Simulation summary

CdZn4S2Te3 [Cm] by DFT (r2SCAN) → theoretical widest band gap in the vicinity of the Fermi level 0.887 eV, theoretical HOMO-LUMO gap 0.887 eV